DFT results

Task: estimate the TM result for a neutral antimony monovacancy (VSb) in NSbSr2Zn (space group P2_1/m) (supercell size: 30 atoms, reference: pure elements) (remark: doubtful: it includes the strain energy of another functional's geometry).
Answer: E_form 3.42 eV

Q: What does r²SCAN+SOC give for Ag2GaMg6 (space group P-3m1) (remark: doubtful)?
A: The electronic DOS in a window of about ±0.4 eV centered on the Fermi energy is 0.265 states/eV per atom.

Q: What does SevenNet-0 (machine-learned potential) give for ordered Mg0.8Zn0.2Cu (space group P4/mmm)?
A: The lowest zone-center optical phonon frequency (negative if imaginary) is 58.74 1/cm.

Task: estimate the hybrid DFT (HSE06) result for a lead atom occupying a germanium lattice site (PbGe) in GeN3Sc4 (space group P6_3/mmc) (1 in every 6 substituted).
Answer: electronic DOS in a window of about ±0.4 eV centered on the Fermi energy 0.162 states/eV per atom

Task: estimate the DFT (r2SCAN) result for CoNi3Rh12 (space group P4/mmm).
Answer: electronic DOS in a window of about ±0.4 eV centered on the Fermi energy 1.064 states/eV per atom, spin polarization near EF -21.94 % and highest spin moment of any atom 2.244 Bohr magnetons

Task: estimate the r²SCAN+D3(BJ)-ATM+SOC result for Ag3La4Pd (space group P4/mmm).
Answer: electronic DOS in a window of about ±0.4 eV centered on the Fermi energy 0.914 states/eV per atom

Task: estimate the HISS result for the (11-20) surface of Na4CdAs2 (space group R-3m) (10.2 Å film).
Answer: calculated minimum vertical band gap 1.305 eV

Q: What does hybrid DFT (HSE06) give for neutral interstitial copper (Cu_i) in Ga6N5Sb (space group Pm) (supercell size: 24 atoms, reference: pure elements) (remark: doubtful: it includes the strain energy of another functional's geometry)?
A: The E_form is 2.69 eV.

Q: What does OFR2 give for a neutral Ru-on-V antisite in VRu4Si3 (space group P4/mmm) (32-atom cell, from the pure elements) (remark: doubtful: it includes the strain energy of another functional's geometry)?
A: The E_form is 2.33 eV.

Task: estimate the DFT (PBEsol) result for Rh4InSe8 (space group F-43m).
Answer: mean atomic volume 22.5 Å3/atom

Task: estimate the DFT (PBEsol) result for ordered Ga0.6Al0.4P0.8Sb0.2 (space group Cm).
Answer: calculated band gap 0.00 eV

Task: estimate the hybrid DFT (HSE06) result for a tin atom occupying a bismuth lattice site (SnBi) (site 2 of 2) in Bi2O6SrZr (space group R3) (1 in every 8 substituted).
Answer: calculated largest eigenvalue gap in the neighborhood of the Fermi level 1.930 eV, calculated highest occupied to lowest unoccupied eigenvalue gap 1.402 eV, total spin moment ms of the cell 1 Bohr magnetons and highest spin moment of any atom 0.180 Bohr magnetons

Q: What does DFT (r2SCAN) give for a neutral gallium antisite on the lanthanum site (GaLa) in Ga2LaSc2 (space group I4/mmm) (25-atom supercell)?
A: The average nearest-neighbor outward relaxation at the defect site is 0.007 Å and the largest host-atom relaxation distance is 0.103 Å.

Q: What does hybrid DFT (HSE06) give for a neutral hafnium monovacancy (VHf) (site 2 of 2) in C4Hf2SiZr (space group P3m1) (32-atom supercell)?
A: The calculated largest eigenvalue gap in the neighborhood of the Fermi level is 0.728 eV and the calculated highest occupied to lowest unoccupied eigenvalue gap is 0.362 eV.

Task: estimate the DFT (r2SCAN) result for a neutral nickel antisite on the aluminum site (NiAl) in AlGa3Ni3Pd (space group R3) (32-atom supercell).
Answer: electronic DOS in a window of about ±0.4 eV centered on the Fermi energy 0.477 states/eV per atom

Q: What does mBEEF give for a neutral selenium monovacancy (VSe) in PdSe (space group R3m) (30-atom supercell, Se-rich conditions) (remark: doubtful: it includes the strain energy of another functional's geometry)?
A: The E_form is 1.19 eV.

Task: estimate the HISS+SOC result for the (010) surface of Ag2CdSiS3Se (space group Cm) (15.7 Å film).
Answer: calculated band gap 2.69 eV

Task: estimate the N12 result for AgCuIn2Te4 (space group I-42m).
Answer: mean atomic volume 31.6 Å3/atom

Task: estimate the DFT (r2SCAN) result for a neutral tin monovacancy (VSn) in B2O6RaSn (space group R-3) (supercell size: 40 atoms, reference: pure elements) (remark: doubtful: the cell's symmetry or starting geometry may have kept it from a lower structure).
Answer: E_form 12.31 eV

Q: What does DFT (r2SCAN) give for a neutral N interstitial in Hf3Zr3Ti2N8 (space group Cm) (48-atom cell, from the pure elements)?
A: The E_form is 2.82 eV.

Task: estimate the HSE03 result for a (110) film of GaO (about 9 Å thick).
Answer: vacuum work function 5.19 eV

Task: estimate the DFT (PBEsol) result for the (110) surface plane of Au8V (space group I4/mmm) (12.3-Å-thick slab) (remark: not the ground state).
Answer: electronic DOS in a window of about ±0.2 eV centered on the Fermi energy 0.706 states/eV per atom, spin polarization near EF 46.42 % and highest spin moment of any atom 2.263 Bohr magnetons

Task: estimate the PBEsol+SOC result for a cerium atom occupying a strontium lattice site (CeSr) in O3SnSr (space group Imma) (25% Ce substitution) (remark: doubtful: the moment doesn't fit the electron count, so bands are partly filled on this k-mesh).
Answer: total spin moment ms of the cell 0.911 Bohr magnetons, highest spin moment of any atom 0.869 Bohr magnetons and maximum on-site orbital magnetic moment (absolute value) 0.710 Bohr magnetons

Task: estimate the DFT (PBEsol) result for a neutral Au vacancy in Ti4AuInN2 (space group P-6m2) (32-atom cell).
Answer: electronic DOS in a window of about ±0.4 eV centered on the Fermi energy 0.590 states/eV per atom

Q: What does DFT (PBEsol) give for a lead atom occupying a magnesium lattice site (PbMg) in AuBa2Mg (space group R3m) (1 in every 7 substituted)?
A: The substitution energy is -0.49 eV.

Task: estimate the PBEsol+SOC result for the (110) surface plane of L21 AlCo2Mn (6.0-Å-thick slab).
Answer: net spin moment 1.10 μB/atom

Task: estimate the vdW-DF3-opt1 result for SSe5Sn3 (space group P31m).
Answer: effective mass of electrons 0.29 m₀

Q: What does PET-OMAD-S (machine-learned potential) give for the (110) surface plane of MnP-type GePd (6.1-Å-thick slab)?
A: The surface energy is 1.29 J/m².

Task: estimate the WC result for TiNb2Co4Ag (space group C2/m).
Answer: net spin moment 0.26 μB/atom

Task: estimate the DFT (r2SCAN) result for MgScRhZn (space group F-43m).
Answer: electronic DOS in a window of about ±0.4 eV centered on the Fermi energy 0.574 states/eV per atom

Q: What does r²SCAN+D3(BJ) give for the (001) surface of Ti2NbGe6 (space group C222) (20.2 Å film)?
A: The vacuum work function is 4.11 eV.

Task: estimate the HSE12s result for the (110) surface plane of BiBrCaS2 (space group C2/m) (7.7-Å-thick slab).
Answer: VBM depth below vacuum 6.65 eV